Calculated properties

Crystal, Space group, Method, Result
tetragonal SnHg2Ag3CsAs4Se12, P-42c, Boltzmann equation in r2SCAN+rVV10, "relative coherence contribution to the lattice thermal conductivity at 300 K (BTE, r2SCAN) 52.00 %; average phonon linewidth-to-frequency ratio at 300 K from the Boltzmann transport equation with r2SCAN 4.70 %"
Zn2Sc2O5, R3m, Boltzmann equation in r2SCAN, "relative coherence contribution to the lattice thermal conductivity at 300 K (BTE, r2SCAN) 3.41 %; max-to-min anisotropy ratio of the phonon thermal conductivity at 300 K from r²SCAN BTE calculations 1.45; smallest principal value of the lattice thermal conductivity tensor at 300 K from the Boltzmann transport equation with r²SCAN 8.16 W/(m K); average phonon linewidth-to-frequency ratio at 300 K from the Boltzmann transport equation with r2SCAN 2.61 %; BTE-calculated mean phonon thermal conductivity κph at 300 K using the r²SCAN functional 10.63 W/(m K); r²SCAN κl,avg at T = 300 K and grain size d = 20 nm 4.7 W/(m K)"
stannite Cu2HgGeS4, I-42m, Boltzmann equation in r2SCAN, "relative coherence contribution to the lattice thermal conductivity at 300 K (BTE, r2SCAN) 6.71 %; max-to-min anisotropy ratio of the phonon thermal conductivity at 300 K from r²SCAN BTE calculations 1.86; smallest principal value of the lattice thermal conductivity tensor at 300 K from the Boltzmann transport equation with r²SCAN 1.14 W/(m K); average phonon linewidth-to-frequency ratio at 300 K from the Boltzmann transport equation with r2SCAN 3.52 %; BTE-calculated mean phonon thermal conductivity κph at 300 K using the r²SCAN functional 1.79 W/(m K)"
tetragonal ordered Mg0.4Cd0.2Zn0.4S, I-4m2, Boltzmann equation in r2SCAN, "relative coherence contribution to the lattice thermal conductivity at 300 K (BTE, r2SCAN) 1.52 %; max-to-min anisotropy ratio of the phonon thermal conductivity at 300 K from r²SCAN BTE calculations 1.67; smallest principal value of the lattice thermal conductivity tensor at 300 K from the Boltzmann transport equation with r²SCAN 6.42 W/(m K); average phonon linewidth-to-frequency ratio at 300 K from the Boltzmann transport equation with r2SCAN 1.37 %; BTE-calculated mean phonon thermal conductivity κph at 300 K using the r²SCAN functional 9.30 W/(m K); r²SCAN κl,avg at T = 300 K and grain size d = 20 nm 2.7 W/(m K)"
monoclinic Ta2LaO5N, P21, Boltzmann equation in r2SCAN, "relative coherence contribution to the lattice thermal conductivity at 300 K (BTE, r2SCAN) 10.31 %; max-to-min anisotropy ratio of the phonon thermal conductivity at 300 K from r²SCAN BTE calculations 1.78; smallest principal value of the lattice thermal conductivity tensor at 300 K from the Boltzmann transport equation with r²SCAN 4.24 W/(m K); r2SCAN average phonon linewidth-to-frequency ratio at 300 K 1.8 %; BTE-calculated mean phonon thermal conductivity κph at 300 K using the r²SCAN functional 5.64 W/(m K)"
rhombohedral ordered Ga0.2Al0.8P, R3m, Boltzmann equation in r2SCAN+rVV10, "relative coherence contribution to the lattice thermal conductivity at 300 K (BTE, r2SCAN) 0.31 %; max-to-min anisotropy ratio of the phonon thermal conductivity at 300 K from r²SCAN BTE calculations 2.07; smallest principal value of the lattice thermal conductivity tensor at 300 K from the Boltzmann transport equation with r²SCAN 31.11 W/(m K); average phonon linewidth-to-frequency ratio at 300 K from the Boltzmann transport equation with r2SCAN 0.39 %; BTE-calculated mean phonon thermal conductivity κph at 300 K using the r²SCAN functional 53.31 W/(m K); direction-averaged lattice thermal conductivity κL for 20 nm grains at 300 K from dispersion-corrected r2SCAN 8.2 W/(m K)"
monoclinic ordered NaTa0.5Nb0.5O2, Pm, Boltzmann equation in r2SCAN, "relative coherence contribution to the lattice thermal conductivity at 300 K (BTE, r2SCAN) 1.00 %; lattice thermal conductivity anisotropy κ_max/κ_min at 300 K (r2SCAN) 3.7; κ_lat along the lowest-conductivity axis (T = 300 K, r²SCAN) 6.04 W/(m K); r2SCAN average phonon linewidth-to-frequency ratio at 300 K 1.4 %; BTE-calculated mean phonon thermal conductivity κph at 300 K using the r²SCAN functional 14.45 W/(m K)"
orthorhombic YTm3O6, Ibca, Boltzmann equation in r2SCAN, "relative coherence contribution to the lattice thermal conductivity at 300 K (BTE, r2SCAN) 5.00 %; max-to-min anisotropy ratio of the phonon thermal conductivity at 300 K from r²SCAN BTE calculations 1.02; smallest principal value of the lattice thermal conductivity tensor at 300 K from the Boltzmann transport equation with r²SCAN 12.18 W/(m K); average phonon linewidth-to-frequency ratio at 300 K from the Boltzmann transport equation with r2SCAN 1.30 %; κl,avg at T = 300 K (r²SCAN) 12.3 W/(m K)"
hexagonal Ta7BiO19, P-6c2, Boltzmann equation in r2SCAN, "relative coherence contribution to the lattice thermal conductivity at 300 K (BTE, r2SCAN) 50.54 %; r2SCAN average phonon linewidth-to-frequency ratio at 300 K 6.8 %"
orthorhombic BeGeP2, Pna21, Boltzmann equation in r2SCAN, "relative coherence contribution to the lattice thermal conductivity at 300 K (BTE, r2SCAN) 0.23 %; max-to-min anisotropy ratio of the phonon thermal conductivity at 300 K from r²SCAN BTE calculations 1.01; smallest principal value of the lattice thermal conductivity tensor at 300 K from the Boltzmann transport equation with r²SCAN 52.95 W/(m K); average phonon linewidth-to-frequency ratio at 300 K from the Boltzmann transport equation with r2SCAN 0.23 %; κl,avg at T = 300 K (r²SCAN) 53.2 W/(m K)"
orthorhombic BeGeN2, Pna21, Boltzmann equation in r2SCAN, "relative coherence contribution to the lattice thermal conductivity at 300 K (BTE, r2SCAN) 0.22 %; max-to-min anisotropy ratio of the phonon thermal conductivity at 300 K from r²SCAN BTE calculations 1.06; smallest principal value of the lattice thermal conductivity tensor at 300 K from the Boltzmann transport equation with r²SCAN 65.23 W/(m K); average phonon linewidth-to-frequency ratio at 300 K from the Boltzmann transport equation with r2SCAN 0.24 %; BTE-calculated mean phonon thermal conductivity κph at 300 K using the r²SCAN functional 67.24 W/(m K)"
tetragonal Ga3Hg2Cu3Ge4Te16, P-4, Boltzmann equation in r2SCAN, "relative coherence contribution to the lattice thermal conductivity at 300 K (BTE, r2SCAN) 7.23 %; max-to-min anisotropy ratio of the phonon thermal conductivity at 300 K from r²SCAN BTE calculations 1.40; smallest principal value of the lattice thermal conductivity tensor at 300 K from the Boltzmann transport equation with r²SCAN 1.02 W/(m K); average phonon linewidth-to-frequency ratio at 300 K from the Boltzmann transport equation with r2SCAN 2.02 %; BTE-calculated mean phonon thermal conductivity κph at 300 K using the r²SCAN functional 1.29 W/(m K)"